DFT results

PBE+D3 predicts that BiSbSeTe2 [C2/m] (remark: doubtful: it includes the strain energy of another functional's geometry) has a formation energy of -0.25 eV/atom. r2SCAN+rVV10 gives a nanosheet of rhombohedral CdI2 (cadmium iodide) [R3m] (2 layers) an ionization energy of 6.59 eV. PBE gives a W dopant on a Sc site (W_Sc) in rock salt ScN (1 in 16) a lattice constant a of 4.486 Å, a mean distance from the doped site to its 6 nearest neighbours of 2.152 Å and a change in volume per atom of -1.625 %. r2SCAN predicts that Ge substituting for Al (site 1 of 2) in In3Ga3Al2N8 [Cm] (1 in 4) has a theoretical widest gap near the Fermi level of 0.889 eV and a theoretical gap between filled and empty levels of 0.000 eV. PET-OMat-S (machine-learned potential) predicts that monoclinic BiSb3Se2Te4 [Cm] has a bulk modulus of 13 GPa. PBE predicts that Cd10SeSTe8 [Pm] (remark: doubtful: it relaxed to a cell whose proportions differ from the given one's by over 8%) has a mean electron effective mass of 0.05 m_e. revPBE gives the (11-20) surface of MgSnBi2 [R3m] (4.8 Å film) an electron affinity of 3.77 eV. LDA gives Fe substituting for Cu in a sheet of CuC2N2S2 (1 in 5) (remark: not the ground state) a work function of 5.73 eV. EAM (force field) gives Au4Ag [R-3m] a shear modulus (Hill average) of 29.66 GPa, a Young's modulus (Hill average) of 83.48 GPa, an elastic constant C11 of 203.6 GPa, an elastic constant C12 of 132.0 GPa, an elastic constant C13 of 118.6 GPa and an elastic constant C33 of 206.5 GPa. HSE06@PBE predicts that a (10-10) film of GaN (about 8 Å thick, with In for the outermost Ga) has an electron affinity of 4.27 eV. WC predicts that a neutral Pb-on-Si antisite (site 5 of 5) in PbSi5C6 [P3m1] (36-atom cell, from the pure elements) (remark: doubtful: it includes the strain energy of another functional's geometry) has a formation energy of 3.73 eV. PBE gives a (0001) slab of Co (about 14 Å thick, with Ir for the outermost Co) a work function of 5.41 eV. PBE predicts that Ag2CuSn [Pmm2] has a formation energy of 0.04 eV/atom. LDA gives an orthorhombic Cd2SSe(100) slab [Pmn2_1] (4.2 Å film) a mean distance to the nearest neighbour of 2.453 Å, a distance between the film's outermost nuclei of 2.689 Å and a shortest distance between two atoms of 2.419 Å. PBEsol predicts that the (11-20) facet of rhombohedral ZrNb3C4 (zirconium niobium carbide) [R-3m] (6.4 Å film) has a density of states within about 0.2 eV of the Fermi level of 0.415 states/eV per atom. PW91 predicts that a monoclinic Cu2GeS3(010) slab (11.1 Å film) has an ionization energy of 5.13 eV. r2SCAN gives a rhombohedral KO3Br(11-20) slab [R3m] (9.1 Å film) (remark: doubtful: it includes the strain energy of another functional's geometry) a surface energy of 0.19 J/m2. PBE gives a wurtzite BeO(11-20) slab (10.8 Å film) an ionization energy of 7.11 eV. PET-OMat-S (machine-learned potential) gives a neutral C vacancy defect (Vac_C) (next to 6 W) in hexagonal TaW2C3 (tantalum tungsten carbide) [P-6m2] (24-atom cell, from the pure elements) a formation energy of 2.68 eV. r2SCAN predicts that a hcp In(0001) slab (7.9 Å film) has a density of states within about 0.2 eV of the Fermi level of 0.498 states/eV per atom. r2SCAN gives a Hf dopant on a Zr site (Hf_Zr) in rhombohedral Zr2CN [R-3m] (1 in 14) a density of states within about 0.4 eV of the Fermi level of 0.239 states/eV per atom. PBEsol gives the (010) surface of Ga2AlP2As [Cm] (3.9 Å film) a surface energy of 0.69 J/m2. PBEsol predicts that a Cd dopant on a Zn site (Cd_Zn) in tetragonal Hf2CuZnSi4 (hafnium copper zinc silicide) [P-4m2] (1 in 4) has a lattice constant a of 3.678 Å, a lattice constant c of 8.997 Å, a mean distance from the doped site to its 8 nearest neighbours of 2.620 Å and a change in volume per atom of 1.420 %. r2SCAN gives a neutral Ta-on-Co antisite (site 1 of 2) in TaMoCo3Ni3 [Amm2] (32-atom cell) a density of states within about 0.4 eV of the Fermi level of 0.771 states/eV per atom. PBEsol predicts that GaH3 [Fd-3m] has a volume of 12.2 Å³/atom. PBE+D3(BJ) predicts that triclinic HfZrCl8 (hafnium zirconium chloride) [P1] has a lattice constant a of 6.193 Å, a lattice constant b of 6.318 Å and a lattice constant c of 7.395 Å. PBE+U gives the (10-10) facet of rhombohedral CoF3 (cobalt fluoride) [R-3c] (5.9 Å film) (remark: not the ground state) a largest spin moment on one atom of 3.178 μB. revTPSS predicts that a trigonal Sn2GeSeTe2(11-20) slab [P3m1] (8.5 Å film) has an ionization energy of 4.61 eV. PW91 gives monoclinic Sc5GaN6 (scandium gallium nitride) [C2/m] a theoretical band gap of 0.35 eV. r2SCAN+D3(BJ) gives the (100) facet of tetragonal CaBe2Ge2 (calcium beryllium germanide) [P4/nmm] (10.1 Å film) a work function of 4.15 eV. rigid-ion Morse (force field) predicts that the (110) surface of MgZnO2 [P4/mmm] (8.4 Å film) has a surface energy of 1.05 J/m2. PBE predicts that a B1 HfN(001) slab (4.5 Å film) (remark: doubtful: it includes the strain energy of another functional's geometry) has a surface energy of 1.40 J/m2.